Computed values

orthorhombic SmTiO<sub>3</sub>, (0 1 0) surface plane, a half layer of SmO termination above O by r²SCAN+U => specific surface energy 2.06 J/m^2
LiCa<sub>4</sub>B<sub>3</sub>N<sub>6</sub> (Im-3m), (1 0 0) surface plane, a half layer of Ca termination above N by r²SCAN => specific surface energy 1.34 J/m^2
Cd<sub>3</sub>BeS<sub>4</sub> (I-42m), (0 0 1) surface plane, a half layer of Cd termination above 2 S by r²SCAN => specific surface energy 0.74 J/m^2
SrPt<sub>3</sub>P (P4/nmm), (2 0 1) surface plane, P termination above Pt by r²SCAN => specific surface energy 0.88 J/m^2
BaBi<sub>2</sub> (P2<sub>1</sub>/m), (1 0 -2) surface plane, Bi termination above BaBi by r²SCAN+rVV10 => specific surface energy 0.47 J/m^2
CsHg (P-1), (100) surface, ending in Cs over Cs and Hg by r²SCAN => specific surface energy 0.12 J/m^2
tetragonal Ni2TbB2C (112) (#139), outermost layer B, subsurface TbNi2C by r²SCAN => specific surface energy 1.68 J/m^2
Cd(NH<sub>3</sub>)<sub>2</sub>B<sub>6</sub>O<sub>10</sub>N<sub>2</sub>H<sub>6</sub> (Fdd2), (1 1 0) surface plane, H (out of NH<sub>4</sub>B<sub>2</sub>O<sub>2</sub>) termination above a half layer of O, B, NH<sub>3</sub>B<sub>2</sub>O<sub>2</sub> (out of NH<sub>4</sub>B<sub>2</sub>O<sub>2</sub>) and H<sub>2</sub>O<sub>2</sub> by r²SCAN+rVV10 => specific surface energy 0.77 J/m^2
ordered Hf<sub>0.5</sub>Zr<sub>0.5</sub>N (P6<sub>3</sub>/mmc), (10-11) surface plane, a half layer of Hf termination above Zr by r²SCAN => specific surface energy 2.35 J/m^2
HfCoGa (P-62m), (10-10) surface plane, a half layer of HfCoGa termination above Ga by r²SCAN => specific surface energy 2.22 J/m^2
LaGaOSe<sub>2</sub> (Pca2<sub>1</sub>), (0 1 0) surface plane, Se termination above Ga by r²SCAN => specific surface energy 0.33 J/m^2
Ba<sub>3</sub>Sb<sub>4</sub> (Fdd2), (1 0 0) surface plane, 2 Sb termination above 3 Ba by r²SCAN+rVV10 => specific surface energy 0.52 J/m^2
Sc3AlO (Pm-3m), (111) surface, ending in half a plane of O over Sc3Al by r²SCAN => specific surface energy 1.44 J/m^2
beta-Ca2SiO4 (P21/c), (001) surface, ending in CaO over O by r²SCAN => specific surface energy 0.99 J/m^2
thortveitite-type Mg2As2O7 (C2/m), (111) surface, ending in O over O and Mg by r²SCAN => specific surface energy 0.86 J/m^2
LaIr<sub>2</sub>Si<sub>2</sub> (I4/mmm), (0 0 1) surface plane, a half layer of La termination above Si by r²SCAN => specific surface energy 1.45 J/m^2
CrTa2Se6 (C2/m), (10-1) surface, ending in half a plane of Se over Se, Ta, half a plane of Se and Cr by r²SCAN+rVV10 => specific surface energy 0.34 J/m^2
AlTi<sub>2</sub>O<sub>5</sub> (Cmcm), (0 2 3) surface plane, O termination above 2 O by r²SCAN => specific surface energy 0.95 J/m^2
Ba<sub>6</sub>PdAg (P-31c), (10-10) surface plane, a half layer of Ba<sub>4</sub>Pd<sub>2</sub> termination above Ba<sub>4</sub>Ag by r²SCAN => specific surface energy 0.43 J/m^2
CaAl2Ge2 (P-3m1), (0001) surface, ending in Al over Ge by r²SCAN => specific surface energy 0.85 J/m^2
Ti<sub>5</sub>C<sub>4</sub>N (R-3m), (10-11) surface plane, a half layer of N termination above Ti by r²SCAN => specific surface energy 3.84 J/m^2
Sc<sub>2</sub>Co<sub>3</sub>Ir (R-3m), (0001) surface plane, a half layer of Ir termination above Sc by r²SCAN => specific surface energy 2.29 J/m^2
Zr<sub>10</sub>Si<sub>7</sub> (P-31m), (10-10) surface plane, 2 Si termination above 2 Zr by r²SCAN => specific surface energy 1.89 J/m^2
LaNiBi (F-43m), (1 0 0) surface plane, a half layer of Ni termination above LaBi by r²SCAN => specific surface energy 0.84 J/m^2